Relaxed structures from a DFT study of these cases:
- an O vacancy with added H near the interface of amorphous La2O3 on amorphous SiO2
- an O vacancy near the interface of amorphous La2O3 on amorphous SiO2

They can include metastable forms and reference structures, such as a clean host or a free molecule. Learned potentials proposed many of the starting structures, and made any amorphous part.

A periodic cell (HLa36O123Si35, charge -1), relaxed in r2SCAN:
195
Lattice="11 0 0 0 11 0 0 0 26.0342" pbc="T T T"
Si 1.292 3.891 0.138
O 5.588 8.087 0.201
La 4.724 10.438 0.159
O 0.841 8.169 0.383
La 1.194 0.871 0.49
O 7.26 10.899 0.61
La 8.571 3.02 0.728
O 9.844 0.398 0.888
O 2.676 3.406 0.905
La 10.228 6.418 0.948
O 0.022 3.307 0.961
O 2.804 10.391 1.136
La 2.714 6.913 1.328
O 6.187 3.294 1.41
O 8.674 4.983 2.155
La 7.244 8.81 2.252
O 5.188 10.525 2.476
O 0.796 5.953 2.641
O 9.471 8.174 2.596
O 1.254 1.032 2.911
O 8.582 2.107 2.861
O 4.116 5.762 2.859
La 6.509 5.039 3.122
O 2.565 8.182 3.342
La 10.013 0.14 3.409
La 6.454 1.32 3.442
La 2.943 3.848 3.402
La 2.821 10.448 3.517
O 6.421 7.426 3.891
O 5.022 3.141 3.997
La 9.979 3.918 3.98
O 7.832 10.285 3.987
La 0.259 7.604 4.259
O 0.604 9.926 4.773
O 1.279 3.523 4.936
La 4.078 7.206 4.866
O 7.673 4.468 5.104
O 9.97 1.77 5.194
O 10.472 5.647 5.493
O 3.747 5.068 5.68
O 6.344 1.408 5.824
La 7.454 8.75 5.802
O 3.079 0.005 6.022
La 1.112 1.448 6.028
O 1.92 7.418 6.135
La 5.639 3.704 6.305
O 5.245 8.563 6.518
La 1.572 5.104 6.785
La 8.496 1.385 6.959
O 9.23 8.03 7.051
La 8.846 5.674 7.154
La 1.492 9.379 7.253
O 7.456 10.418 7.411
La 5.034 10.944 7.371
O 10.793 0.004 7.537
O 1.451 2.856 7.864
O 6.387 5.474 7.891
O 8.49 3.457 8.049
O 5.188 2.44 8.322
O 10.774 5.301 8.571
O 3.408 9.576 8.646
La 4.98 7.269 8.68
O 2.959 5.534 8.905
La 9.134 9.596 8.985
La 10.501 3.014 9.45
O 6.858 8.456 9.362
La 3.176 3.001 9.467
O 9.008 1.01 9.633
La 6.849 3.917 9.717
La 1.186 6.207 10.262
O 0.53 8.569 10.261
O 2.652 1.129 10.828
O 1.279 3.768 10.817
La 2.898 9.788 10.917
O 8.85 3.688 10.996
O 4.367 7.787 10.954
O 6.672 5.907 11.208
O 8.72 9.691 11.336
O 6.471 2.254 11.556
O 4.237 3.722 11.631
La 6.627 8.508 11.584
La 8.543 1.079 11.831
O 5.117 10.428 12.233
Si 5.43 3.009 12.527
O 2.163 6.659 12.514
La 4.471 6.02 12.626
O 10.688 6.088 12.568
La 10.402 8.683 12.582
La 1.976 2.471 12.67
La 8.346 5.107 12.729
O 10.787 1.581 12.886
O 1.564 9.724 12.98
O 4.649 1.863 13.416
O 6.052 4.211 13.39
Si 1.061 5.872 13.445
O 8.323 7.615 13.445
Si 4.92 0.25 13.588
H 8.444 2.821 13.597
O 1.66 4.436 13.786
O 5.806 7.524 13.888
O 9.679 10.515 13.935
Si 10.573 0.784 14.313
Si 2.084 10.196 14.419
O 3.557 10.843 14.361
O 6.23 0.067 14.563
Si 7.223 7.605 14.646
O 0.865 6.793 14.84
O 1.067 0.378 14.926
Si 9.293 3.332 14.895
O 9.873 1.832 15.355
O 3.425 6.42 15.419
O 2.237 8.94 15.43
O 7.524 6.257 15.535
O 7.341 8.901 15.63
Si 2.082 7.368 15.727
O 7.88 3.632 15.796
Si 6.705 10.351 15.94
O 5.462 4.767 16.193
Si 7.086 4.92 16.341
Si 4.075 5.454 16.595
O 7.765 0.266 16.763
O 5.39 10.182 16.886
O 2.951 4.353 16.992
O 1.941 7.309 17.357
O 0.854 2.871 17.791
O 7.462 5.068 17.935
O 4.348 6.428 17.868
Si 8.2 1.073 18.085
O 9.805 1.282 18.2
Si 2.256 3.552 18.204
O 7.449 2.493 18.272
Si 3.186 7.433 18.402
Si 5.066 9.86 18.427
O 3.763 8.923 18.516
O 3.299 2.396 18.643
Si 10.644 2.523 18.812
O 9.635 3.791 18.944
Si 8.011 3.884 18.889
O 6.38 9.126 19.087
O 4.716 0.229 19.23
O 7.769 0.287 19.422
O 1.848 4.531 19.445
Si 3.663 1.312 19.781
O 2.739 6.948 19.859
Si 7.457 9.864 20.056
O 2.33 0.547 20.298
O 0.259 2.169 20.285
O 8.895 9.153 20.335
O 7.487 4.075 20.408
Si 2.414 5.539 20.57
O 4.317 2.162 21.005
Si 1.003 0.995 21.13
O 3.755 4.825 21.124
O 10.947 10.777 21.201
O 0.168 8.179 21.277
Si 10.122 9.405 21.389
O 6.648 10.095 21.428
O 1.413 5.941 21.792
Si 4.307 3.519 21.882
Si 7.364 3.813 21.986
Si 1.216 7.487 22.302
O 2.709 8.173 22.262
O 7.965 2.359 22.443
O 5.791 3.839 22.398
O 1.536 1.51 22.578
O 8.072 5.005 22.797
O 9.431 9.465 22.844
Si 6.16 10.123 22.931
O 3.412 3.293 23.218
O 4.598 9.771 23.154
Si 3.738 8.423 23.465
O 6.296 0.597 23.57
O 4.806 7.25 23.739
Si 7.5 1.668 23.85
Si 2.374 2.16 23.82
O 0.711 7.744 23.813
O 7.027 9.067 23.791
O 8.844 7.158 24.022
Si 8.604 8.734 23.999
Si 8.197 5.681 24.262
O 8.711 0.863 24.6
O 3.279 1.292 24.843
O 6.948 2.777 24.842
O 1.292 2.954 24.759
O 0.82 10.316 24.785
O 6.724 5.928 24.937
O 2.925 8.661 24.864
Si 1.219 8.808 25.001
Si 5.394 6.832 25.224
O 9.114 4.92 25.3
O 8.995 9.309 25.463
La 4.847 3.527 25.707
O 1.27 5.458 25.923
O 4.356 5.783 25.863
Si 8.705 10.863 25.932

A periodic cell (HLa36O123Si35, net moment 1 μB), relaxed in r2SCAN:
195
Lattice="11 0 0 0 11 0 0 0 26.0342" pbc="T T T"
La 4.759 10.418 0.064
Si 1.292 3.868 0.188
O 5.678 8.056 0.179
La 1.169 0.818 0.414
O 0.895 8.14 0.376
O 7.257 10.895 0.595
La 8.578 2.986 0.734
O 9.83 0.385 0.871
La 10.188 6.449 0.913
O 0.04 3.232 0.996
O 2.697 3.469 0.965
O 2.855 10.425 1.044
La 2.688 6.782 1.348
O 6.199 3.26 1.419
O 8.71 4.966 2.145
La 7.189 8.836 2.265
O 5.22 10.461 2.417
O 0.697 5.908 2.648
O 9.47 8.234 2.627
O 1.173 0.892 2.804
O 8.574 2.079 2.891
O 4.09 5.709 2.925
La 6.564 5.071 3.131
O 2.509 8.118 3.334
La 10.01 0.091 3.389
La 6.43 1.308 3.407
La 2.846 10.419 3.401
La 3.063 3.72 3.463
La 10.107 3.888 3.903
O 6.379 7.455 3.927
O 5.206 3.257 4.01
O 7.786 10.276 4.074
La 0.255 7.577 4.229
O 1.35 3.429 4.939
La 4.01 7.177 4.883
O 0.612 9.938 4.93
O 10.078 1.745 5.144
O 7.692 4.594 5.167
O 3.435 0.585 5.431
O 10.507 5.588 5.489
O 6.402 1.481 5.781
O 3.774 5.037 5.774
La 7.415 8.709 5.818
La 1.184 1.302 6.051
O 1.872 7.335 6.148
La 5.699 3.716 6.299
O 5.166 8.521 6.587
La 8.507 1.363 6.8
La 1.56 5.02 6.762
La 4.91 0.044 7.132
La 8.875 5.643 7.134
O 9.322 8.088 7.089
La 0.924 9.11 7.368
O 7.365 10.422 7.369
O 10.518 0.078 7.64
O 1.387 2.771 7.889
O 8.465 3.403 8.004
O 6.403 5.473 7.979
O 5.158 2.416 8.335
O 2.912 10.164 8.305
O 10.791 5.255 8.549
La 4.958 7.164 8.639
O 2.922 5.489 9.026
La 8.896 9.673 9.005
La 10.389 2.886 9.449
La 3.129 2.958 9.408
O 6.798 8.43 9.359
La 6.832 3.838 9.691
O 0.726 8.513 9.752
O 8.71 1.037 9.864
La 1.056 6.087 10.262
La 2.564 9.881 10.569
O 1.157 3.706 10.759
O 8.855 4.013 10.876
O 4.158 8.009 10.868
O 2.556 1.206 10.953
O 6.428 5.927 11.24
O 8.697 9.578 11.438
O 4.244 3.734 11.546
La 6.505 8.534 11.555
La 8.333 0.921 12.003
O 6.724 2.748 12.018
O 5.913 10.86 12.23
La 4.337 6.138 12.507
La 1.917 2.65 12.59
O 10.557 6.249 12.647
O 10.763 1.548 12.684
Si 5.322 3.218 12.665
La 8.067 5.025 12.741
O 2.061 5.482 12.763
O 1.423 9.397 12.793
La 10.121 8.647 12.94
O 4.551 1.956 13.392
Si 5.047 0.388 13.471
O 8.086 7.5 13.474
O 5.639 4.483 13.602
Si 0.711 5.663 13.627
O 3.634 10.592 13.619
O 5.567 7.71 13.839
Si 2.164 10.061 14.054
O 9.664 10.646 14.05
Si 10.688 0.873 14.17
O 0.349 4.205 14.257
O 1.247 0.351 14.558
Si 6.956 7.695 14.643
O 6.01 0.337 14.781
O 0.927 6.797 14.832
Si 9.861 3.67 15.106
O 10.152 2.032 15.194
O 2.434 8.904 15.174
O 8.069 4.04 15.376
O 3.478 6.31 15.392
O 7.25 9.085 15.432
Si 2.216 7.371 15.647
O 7.172 6.503 15.714
Si 6.629 10.463 15.983
O 5.529 4.615 16.341
Si 7.128 4.998 16.309
H 10.239 4.244 16.409
Si 4.138 5.368 16.606
O 7.797 0.284 16.741
O 2.975 4.294 16.985
O 5.399 10.169 16.992
O 2.039 7.441 17.259
O 0.953 2.739 17.806
O 4.362 6.397 17.846
O 7.672 5.066 17.856
Si 8.261 1.081 18.058
O 7.563 2.535 18.138
O 9.87 1.243 18.158
Si 2.333 3.463 18.214
Si 3.222 7.422 18.386
Si 5.13 9.829 18.539
O 3.41 2.338 18.645
O 3.847 8.873 18.635
Si 10.723 2.454 18.824
Si 8.13 3.882 18.854
O 9.743 3.74 18.98
O 6.474 9.116 19.145
O 4.795 0.191 19.35
O 7.795 0.335 19.401
O 1.888 4.424 19.452
Si 3.731 1.293 19.836
O 2.655 6.885 19.776
Si 7.548 9.909 20.073
O 2.393 0.531 20.336
O 0.293 2.096 20.304
O 8.991 9.214 20.32
O 7.547 4.039 20.359
Si 2.416 5.49 20.542
O 4.346 2.181 21.047
O 3.795 4.85 21.094
Si 1.07 0.968 21.177
O 0.203 8.131 21.279
O 0.045 10.736 21.296
Si 10.19 9.379 21.421
O 6.767 10.169 21.45
O 1.418 5.873 21.768
Si 4.345 3.562 21.885
Si 7.406 3.795 21.948
O 2.752 8.079 22.229
Si 1.248 7.418 22.291
O 7.946 2.319 22.416
O 5.837 3.884 22.362
O 1.598 1.54 22.602
O 8.142 4.964 22.775
O 9.463 9.392 22.855
Si 6.193 10.109 22.919
O 4.633 9.716 23.071
O 3.449 3.362 23.227
Si 3.781 8.369 23.424
O 6.281 0.568 23.609
O 4.85 7.208 23.731
Si 7.497 1.645 23.839
Si 2.434 2.207 23.831
O 0.764 7.666 23.81
O 7.045 9.038 23.774
Si 8.614 8.69 24.008
O 8.845 7.114 24.069
Si 8.214 5.619 24.256
O 8.713 0.827 24.571
O 0.836 10.249 24.735
O 3.354 1.335 24.833
O 6.97 2.765 24.832
O 1.343 2.956 24.795
O 2.973 8.64 24.82
O 6.726 5.839 24.913
Si 1.268 8.753 24.978
Si 5.433 6.8 25.219
O 9.13 4.87 25.305
O 8.994 9.28 25.47
La 4.876 3.52 25.712
O 4.378 5.782 25.885
Si 8.698 10.841 25.913
O 1.208 5.432 25.952

A periodic cell (HLa36O123Si35, charge +3), relaxed in r2SCAN:
195
Lattice="11 0 0 0 11 0 0 0 26.0342" pbc="T T T"
Si 1.405 3.854 0.048
La 4.904 10.464 0.002
O 4.626 5.787 0.109
O 0.892 8.145 0.318
O 5.789 8.107 0.272
La 1.337 0.806 0.443
O 7.405 10.864 0.545
La 8.682 2.96 0.721
O 9.955 0.49 0.792
O 2.742 3.286 0.84
La 10.395 6.286 0.768
O 0.103 3.374 0.892
O 3.013 10.348 1.069
La 2.816 7.109 1.35
O 6.045 3.264 1.572
O 8.75 5.008 2.109
La 7.242 9.042 2.418
O 5.386 10.622 2.419
O 0.882 6.078 2.57
La 6.435 5.343 2.773
O 9.532 8.562 2.762
O 1.264 0.877 2.914
O 8.557 2.049 2.852
O 4.098 5.827 2.957
La 2.746 3.934 3.232
La 10.015 0.049 3.264
La 6.317 1.588 3.436
O 2.589 8.313 3.385
La 3.165 10.596 3.414
O 6.395 7.544 4.007
La 9.722 3.949 4.075
La 0.222 7.626 4.17
O 3.845 2.226 4.253
O 7.849 10.381 4.398
O 6.829 3.97 4.532
O 1.038 3.729 4.771
O 10.146 1.752 5.043
La 3.99 7.26 4.966
O 0.323 9.953 5.048
La 1.34 1.574 5.535
O 9.987 5.765 5.593
O 3.604 5.067 5.681
O 6.122 1.328 5.86
O 3.193 10.383 5.896
La 7.434 8.518 5.996
La 5.235 3.481 6.197
O 1.765 7.437 6.187
La 8.379 1.023 6.347
La 1.451 5.116 6.739
O 5.305 8.122 6.88
La 1.363 9.567 7.009
La 4.93 10.637 7.53
O 1.519 2.705 7.585
O 7.391 10.302 7.616
O 8.596 3.046 7.676
La 8.814 5.587 7.693
O 8.87 7.899 7.777
O 10.448 0.321 7.855
O 6.27 4.993 8.036
O 5.035 2.058 8.413
O 10.879 5.031 8.569
O 2.736 10.878 8.681
O 2.82 5.381 8.84
La 4.765 6.651 8.853
La 10.495 2.555 8.986
La 9.242 9.806 9.083
La 6.938 3.094 9.335
La 2.972 2.261 9.352
O 4.851 9.046 9.759
O 8.712 1.418 10.218
O 8.514 4.755 10.201
La 1.146 5.731 10.378
O 0.197 8.805 10.461
La 2.543 9.702 10.67
O 1.092 3.364 10.753
O 2.96 7.265 11.119
O 5.998 6.412 11.17
O 2.6 1.002 11.362
O 8.414 9.743 11.366
La 6.253 8.77 11.483
O 4.05 3.784 11.654
O 6.661 2.894 11.838
La 7.932 5.385 12.115
La 8.108 0.884 12.229
O 5.71 10.947 12.398
Si 5.265 3.247 12.547
La 10.277 8.711 12.554
La 1.96 2.591 12.679
O 10.53 6.201 12.731
La 4.024 6.265 12.73
O 1.511 9.603 12.983
O 1.849 5.048 13.196
O 8.094 7.637 13.187
O 4.652 2.115 13.549
O 5.719 4.521 13.535
O 10.072 2.414 13.554
Si 5.028 0.521 13.729
O 5.607 7.803 13.802
Si 0.529 5.673 13.889
O 9.686 10.844 13.92
O 3.611 10.872 14.154
Si 2.116 10.258 14.299
H 5.636 4.416 14.514
Si 7.085 7.783 14.457
O 1.118 0.614 14.645
Si 10.512 1.022 14.572
O 6.227 0.491 14.844
O 10.791 4.562 14.872
O 0.957 6.916 14.888
Si 9.732 3.362 14.956
O 8.237 4.002 15.246
O 7.401 9.145 15.289
O 3.506 6.467 15.411
O 2.287 9.078 15.42
O 7.437 6.518 15.459
O 10.076 2.014 15.836
Si 2.195 7.492 15.769
Si 6.804 10.474 15.988
O 5.659 4.781 16.08
Si 7.314 5.091 16.178
Si 4.218 5.462 16.561
O 7.984 0.2 16.826
O 3.142 4.294 16.88
O 5.522 10.13 16.896
O 2.111 7.39 17.375
O 1.073 2.759 17.748
O 7.794 5.041 17.713
O 4.503 6.405 17.829
O 7.712 2.523 18.079
Si 8.393 1.05 18.15
Si 2.445 3.52 18.152
O 9.996 1.191 18.35
Si 3.365 7.428 18.432
Si 5.245 9.848 18.461
O 3.528 2.434 18.643
O 3.96 8.896 18.561
Si 10.868 2.481 18.818
O 9.879 3.778 18.827
Si 8.262 3.881 18.787
O 6.594 9.137 19.045
O 4.89 0.231 19.213
O 1.964 4.58 19.284
O 7.817 0.374 19.484
Si 3.828 1.302 19.771
O 2.913 6.911 19.858
Si 7.621 9.887 20.062
O 2.472 0.534 20.21
O 0.484 2.224 20.297
O 7.702 4.07 20.29
O 9.089 9.229 20.253
Si 2.491 5.498 20.513
O 4.458 2.101 21.032
Si 1.184 0.989 21.103
O 3.783 4.722 21.067
O 0.379 8.224 21.2
O 0.09 10.816 21.195
Si 10.301 9.419 21.341
O 6.78 9.996 21.422
O 1.467 5.91 21.704
Si 4.433 3.49 21.855
Si 7.497 3.851 21.892
Si 1.355 7.458 22.244
O 5.92 3.915 22.256
O 2.893 8.038 22.274
O 8.03 2.399 22.424
O 1.761 1.469 22.536
O 8.172 5.054 22.724
O 9.572 9.379 22.775
Si 6.309 10.047 22.93
O 3.605 3.273 23.24
O 4.759 9.656 23.21
O 6.406 0.546 23.528
Si 3.881 8.308 23.505
O 0.818 7.723 23.746
Si 7.571 1.667 23.814
Si 2.538 2.131 23.789
O 7.194 9.014 23.798
O 4.922 7.137 23.871
Si 8.78 8.692 23.979
O 9.017 7.113 24.105
Si 8.326 5.638 24.227
O 8.812 0.879 24.527
O 1.412 2.916 24.688
O 0.978 10.301 24.736
O 3.426 1.268 24.832
O 6.981 2.711 24.873
O 3.025 8.587 24.871
Si 1.32 8.776 24.937
O 6.891 5.886 24.991
O 9.243 4.791 25.207
Si 5.587 6.812 25.343
O 9.212 9.336 25.397
La 4.892 3.52 25.68
Si 8.842 10.866 25.846
O 1.476 5.433 25.884

A periodic cell (HLa36O123Si35, charge +3), relaxed in r2SCAN:
195
Lattice="11 0 0 0 11 0 0 0 26.0342" pbc="T T T"
La 4.872 10.484 0.08
O 4.775 5.814 0.307
O 5.869 8.165 0.278
La 1.327 0.905 0.382
O 0.91 8.184 0.374
O 7.411 10.914 0.627
La 8.712 3.043 0.71
O 2.739 3.435 0.734
O 9.973 0.507 0.795
O 0.143 3.363 0.847
La 10.27 6.462 0.835
O 2.954 10.474 1.102
La 2.751 6.997 1.394
O 5.968 3.175 1.528
O 8.627 5.016 2.129
La 7.272 8.989 2.403
O 5.321 10.58 2.449
O 0.806 6.046 2.563
O 9.558 8.364 2.601
La 6.193 5.298 2.723
O 8.565 2.091 2.81
O 1.319 1.171 2.902
La 2.261 3.844 3.124
La 10.069 0.163 3.236
O 3.863 5.605 3.186
La 6.414 1.509 3.327
O 2.54 8.288 3.314
La 3.012 10.554 3.446
O 6.301 7.501 3.902
La 9.348 4.095 4.229
La 0.19 7.611 4.166
O 8.002 10.335 4.304
O 6.773 3.89 4.447
O 3.37 2.565 4.745
O 0.76 4.007 4.948
O 0.558 10.06 4.862
O 10.053 1.806 4.984
La 4.027 7.404 5.034
O 9.285 6.203 5.49
La 1.21 1.737 5.62
O 6.097 1.278 5.678
O 3.414 9.925 5.822
La 7.635 8.314 5.929
La 5.165 3.421 6.13
O 1.628 7.418 6.182
La 8.347 1 6.321
O 3.979 5.529 6.46
O 5.537 8.072 6.824
La 1.681 5.133 6.92
La 1.416 9.601 6.951
O 7.468 10.265 7.537
La 5.025 10.473 7.503
O 8.671 3.032 7.623
O 10.523 0.336 7.727
O 1.551 2.739 7.675
La 8.842 5.61 7.818
O 8.815 7.876 7.982
O 6.44 4.912 8.092
O 5.107 2.026 8.323
O 10.982 5.08 8.572
La 4.842 6.477 8.618
O 2.783 10.83 8.567
La 10.517 2.57 9.015
O 2.888 5.208 9.071
La 9.296 9.85 9.079
La 6.998 3.005 9.309
La 3.065 2.245 9.358
O 4.865 8.964 9.669
O 8.75 1.307 10.167
O 8.663 4.582 10.247
O 0.23 8.853 10.427
La 1.178 5.656 10.492
La 2.576 9.652 10.63
O 1.105 3.272 10.789
O 6.084 6.3 11.182
O 2.696 0.946 11.315
O 2.904 7.289 11.27
O 8.432 9.684 11.34
La 6.28 8.658 11.386
O 4.085 3.704 11.665
O 6.692 2.807 11.809
La 7.982 5.301 12.122
La 8.122 0.798 12.21
O 5.738 10.835 12.372
Si 5.31 3.164 12.539
La 10.316 8.67 12.518
La 2.022 2.499 12.681
La 4.082 6.195 12.709
O 10.587 6.151 12.72
O 1.511 9.612 12.945
O 1.879 4.959 13.213
O 8.149 7.581 13.161
O 4.704 2.024 13.53
O 10.069 2.369 13.545
O 5.781 4.422 13.537
Si 5.062 0.425 13.7
O 5.655 7.756 13.76
Si 0.565 5.61 13.892
O 9.709 10.795 13.903
O 3.631 10.816 14.136
Si 2.126 10.225 14.272
Si 7.131 7.735 14.419
H 5.666 4.327 14.511
O 1.137 0.586 14.63
Si 10.527 0.982 14.555
O 6.261 0.403 14.816
O 10.792 4.519 14.87
O 0.987 6.855 14.887
Si 9.741 3.313 14.95
O 8.247 3.945 15.252
O 7.449 9.08 15.282
O 3.545 6.457 15.399
O 7.472 6.464 15.422
O 2.282 9.042 15.388
O 10.096 1.966 15.826
Si 2.218 7.46 15.751
Si 6.85 10.411 15.973
O 5.675 4.76 16.083
Si 7.333 5.054 16.167
Si 4.243 5.458 16.559
O 8.021 0.166 16.804
O 3.152 4.304 16.88
O 5.582 10.073 16.902
O 2.133 7.378 17.358
O 1.092 2.763 17.735
O 7.806 5.018 17.706
O 4.52 6.402 17.832
Si 8.422 1.025 18.125
O 7.737 2.498 18.065
Si 2.455 3.532 18.149
O 10.023 1.175 18.336
Si 3.377 7.428 18.424
Si 5.267 9.834 18.467
O 3.542 2.446 18.636
O 3.97 8.899 18.556
Si 10.887 2.471 18.798
O 9.896 3.764 18.812
Si 8.279 3.859 18.774
O 6.589 9.121 19.109
O 4.912 0.239 19.181
O 1.97 4.585 19.289
O 7.847 0.354 19.461
Si 3.855 1.309 19.752
O 2.906 6.93 19.853
Si 7.623 9.898 20.097
O 2.506 0.536 20.201
O 0.505 2.218 20.277
O 7.732 4.047 20.285
O 9.078 9.222 20.323
Si 2.502 5.513 20.509
O 4.494 2.115 21.008
O 3.817 4.746 21.032
Si 1.209 0.987 21.08
O 0.121 10.81 21.177
O 0.38 8.218 21.256
Si 10.316 9.429 21.379
O 6.776 10.095 21.448
O 1.496 5.912 21.725
Si 4.464 3.512 21.817
Si 7.524 3.842 21.889
O 5.945 3.934 22.243
Si 1.369 7.453 22.29
O 2.911 8.026 22.326
O 8.029 2.379 22.423
O 1.777 1.479 22.514
O 8.213 5.034 22.73
O 9.616 9.447 22.829
Si 6.302 10.078 22.956
O 3.622 3.306 23.197
O 4.77 9.639 23.245
O 6.383 0.566 23.592
Si 3.882 8.307 23.567
Si 2.538 2.186 23.747
Si 7.57 1.68 23.829
O 0.843 7.733 23.795
O 7.205 9.026 23.778
O 4.872 7.104 23.98
Si 8.788 8.728 23.988
O 9.031 7.148 24.069
Si 8.357 5.668 24.216
O 8.797 0.879 24.552
O 1.396 3.006 24.595
O 3.401 1.34 24.824
O 0.967 10.315 24.756
O 7.017 2.766 24.863
O 3.036 8.631 24.931
O 6.917 5.915 24.972
Si 1.331 8.799 24.984
O 9.277 4.868 25.231
Si 5.64 6.838 25.413
O 9.168 9.344 25.44
La 4.897 3.534 25.628
O 1.378 5.528 25.848
Si 8.827 10.889 25.885
Si 1.367 3.946 25.984

A periodic cell (HLa36O123Si35, charge +3), relaxed in r2SCAN:
195
Lattice="11 0 0 0 11 0 0 0 26.0342" pbc="T T T"
Si 1.419 3.844 0.034
La 4.907 10.457 0
O 4.624 5.775 0.112
O 0.88 8.134 0.32
O 5.779 8.096 0.278
La 1.341 0.796 0.431
O 7.406 10.868 0.533
La 8.682 2.955 0.72
O 9.951 0.508 0.775
O 2.745 3.263 0.834
La 10.418 6.248 0.762
O 0.105 3.39 0.871
O 3.012 10.324 1.058
La 2.827 7.13 1.342
O 6.053 3.264 1.553
O 8.764 4.997 2.112
La 7.253 9.049 2.417
O 5.384 10.63 2.409
O 0.911 6.073 2.564
La 6.431 5.356 2.742
O 9.536 8.568 2.767
O 1.264 0.866 2.885
O 8.552 2.046 2.855
O 4.104 5.842 2.947
La 2.725 3.971 3.224
La 10.027 0.051 3.255
La 6.32 1.598 3.421
O 2.594 8.319 3.381
La 3.163 10.597 3.405
O 6.403 7.549 3.997
La 9.693 3.956 4.106
La 0.229 7.628 4.162
O 3.784 2.241 4.282
O 7.853 10.375 4.394
O 6.813 3.982 4.498
O 1.023 3.754 4.769
O 10.168 1.749 5.025
La 3.997 7.272 4.963
O 0.331 9.95 5.033
La 1.373 1.599 5.515
O 3.594 5.079 5.649
O 9.978 5.786 5.608
O 6.143 1.351 5.827
O 3.206 10.377 5.879
La 7.454 8.51 5.985
La 5.225 3.497 6.172
O 1.769 7.444 6.178
La 8.398 1.027 6.324
La 1.462 5.132 6.739
O 5.326 8.135 6.874
La 1.365 9.575 7
La 4.942 10.645 7.501
O 1.526 2.71 7.581
O 8.64 3.054 7.636
O 7.406 10.317 7.603
La 8.84 5.602 7.734
O 8.867 7.914 7.794
O 10.459 0.313 7.853
O 6.291 5.002 8.011
O 5.032 2.058 8.355
O 10.921 5.041 8.598
O 2.75 10.86 8.666
O 2.882 5.382 8.819
La 4.821 6.674 8.861
La 10.518 2.582 8.976
La 9.238 9.831 9.068
La 3.001 2.258 9.342
La 6.947 3.081 9.284
O 4.89 9.107 9.762
O 8.71 1.384 10.175
O 8.505 4.685 10.175
La 1.259 5.709 10.392
O 0.248 8.73 10.405
La 2.617 9.695 10.65
O 1.13 3.327 10.769
O 6.08 6.527 11.08
O 3.041 7.263 11.168
O 2.69 0.98 11.34
O 8.504 9.78 11.424
La 6.288 8.813 11.491
O 4.059 3.759 11.629
O 6.651 2.798 11.748
La 7.877 5.385 12.093
La 8.103 0.94 12.171
La 10.358 8.602 12.44
Si 5.338 3.335 12.538
O 5.747 10.969 12.461
O 10.603 6.18 12.648
La 2.09 2.572 12.676
La 4.138 6.215 12.801
O 1.436 9.728 12.96
O 1.903 5.026 13.209
O 8.169 7.643 13.226
O 5.863 4.64 13.325
O 4.706 2.187 13.552
Si 5.02 0.592 13.747
O 9.982 2.243 13.662
Si 0.561 5.65 13.839
O 5.663 7.882 13.805
O 3.56 10.973 14.134
Si 2.101 10.286 14.291
O 9.632 10.747 14.389
Si 7.133 7.801 14.465
O 1.076 0.606 14.739
Si 10.518 1.064 14.8
O 10.759 4.524 14.754
O 6.147 0.504 14.932
O 0.931 6.9 14.859
Si 9.671 3.378 14.972
H 9.024 10.238 14.969
O 8.193 4.008 15.215
O 2.294 9.062 15.349
O 7.487 9.22 15.266
O 3.48 6.469 15.407
O 7.413 6.553 15.495
Si 2.174 7.483 15.739
O 10.082 2.126 15.971
Si 6.732 10.462 16.029
O 5.605 4.792 16.114
Si 7.221 5.084 16.138
Si 4.182 5.44 16.555
O 7.924 0.181 16.872
O 3.069 4.297 16.874
O 5.478 9.991 16.901
O 2.054 7.433 17.345
O 7.774 5.006 17.663
O 1.056 2.694 17.768
O 4.415 6.39 17.837
O 7.665 2.498 18.119
Si 2.417 3.492 18.147
Si 8.342 1.032 18.207
O 9.951 1.151 18.375
Si 3.286 7.412 18.432
Si 5.207 9.789 18.488
O 3.529 2.418 18.608
O 3.91 8.866 18.628
Si 10.835 2.448 18.828
O 9.853 3.749 18.802
Si 8.234 3.882 18.764
O 6.574 9.1 19.053
O 4.874 0.208 19.182
O 1.92 4.516 19.306
O 7.774 0.342 19.532
Si 3.82 1.293 19.744
O 2.788 6.884 19.838
Si 7.6 9.839 20.079
O 2.458 0.538 20.187
O 9.08 9.202 20.246
O 0.435 2.193 20.313
O 7.701 4.096 20.275
Si 2.443 5.462 20.515
O 4.456 2.098 20.997
O 3.766 4.721 21.049
Si 1.172 0.966 21.099
O 0.358 8.182 21.207
O 0.098 10.774 21.19
Si 10.291 9.387 21.341
O 6.753 9.909 21.435
O 1.444 5.867 21.732
Si 4.426 3.485 21.828
Si 7.49 3.861 21.875
O 5.91 3.917 22.228
Si 1.34 7.422 22.253
O 2.881 8.002 22.277
O 8.023 2.407 22.405
O 1.76 1.443 22.528
O 8.157 5.061 22.718
O 9.547 9.363 22.767
Si 6.294 10.027 22.941
O 3.605 3.253 23.214
O 4.743 9.641 23.225
O 6.403 0.542 23.489
Si 3.868 8.286 23.508
Si 7.566 1.664 23.791
Si 2.542 2.114 23.774
O 0.801 7.704 23.751
O 7.182 9.017 23.833
O 4.92 7.123 23.872
Si 8.771 8.688 23.989
O 9.005 7.109 24.118
Si 8.318 5.631 24.227
O 8.805 0.871 24.503
O 1.422 2.905 24.674
O 0.976 10.285 24.728
O 3.432 1.255 24.819
O 6.975 2.7 24.857
O 3.01 8.559 24.872
Si 1.308 8.759 24.937
O 6.886 5.873 24.998
O 9.238 4.776 25.195
Si 5.583 6.802 25.346
O 9.221 9.341 25.396
La 4.89 3.512 25.667
Si 8.841 10.873 25.831
O 1.505 5.423 25.869
